Calculated properties

* UEu3O6 in R-3, No. 148: HSE06 hybrid DFT computed single-spin-channel band gap 5.76 eV